R-3 CaSnF6(11-20) on 6H SiC(10-10), fit 3; r²SCAN+rVV10; smallest cross-interface atomic separation 1.62 Å
hexagonal Ti(10-11)/sillenite Bi12GeO20(110); r²SCAN+rVV10; smallest cross-interface atomic separation 1.86 Å; interfacial dipole shift 0.365 eV
hexagonal Nb2GaC(0001)/hexagonal CdS(0001)A; r²SCAN+rVV10; smallest cross-interface atomic separation 2.47 Å; interfacial dipole shift 0.587 eV
cubic LaRu2(100)/hexagonal GaN(11-20); r²SCAN+rVV10; smallest cross-interface atomic separation 1.95 Å; interfacial dipole shift -1.48 eV
Fm-3m Ca(111) on F-43m BAs(111)A, fit 2; r²SCAN+rVV10; smallest cross-interface atomic separation 2.52 Å; interfacial dipole shift -1.91 eV
fluorite-type PtIn2(111)/cubic ZnSe(111)A, fit 2; r²SCAN+rVV10; smallest cross-interface atomic separation 2.67 Å; interfacial dipole shift -0.171 eV
fcc Ag(100)/tetragonal MgF2(100); r²SCAN+rVV10; smallest cross-interface atomic separation 2.55 Å; interfacial dipole shift -0.0436 eV
P63/mcm Zr5Ge3(0001) on P-3m1 La2O3(0001); r²SCAN+rVV10; smallest cross-interface atomic separation 2.06 Å; interfacial dipole shift 1.42 eV
rhombohedral HgIn(10-14)/orthorhombic AlGaN2(010) [wurtzite (10-10)]; r²SCAN+rVV10; smallest cross-interface atomic separation 2.22 Å; interfacial dipole shift -0.315 eV
Fm-3m Ag(100) on Pnma YF3(010); r²SCAN+rVV10; smallest cross-interface atomic separation 2.66 Å; interfacial dipole shift 0.418 eV
rhombohedral Ni3Se2(10-11)/trirutile ZnSb2O6(100); r²SCAN+rVV10; smallest cross-interface atomic separation 1.88 Å; interfacial dipole shift -1.79 eV
trigonal Ni2In3(01-11)/stannite Cu2CdSnTe4(001); r²SCAN+rVV10; smallest cross-interface atomic separation 2.37 Å; interfacial dipole shift -0.307 eV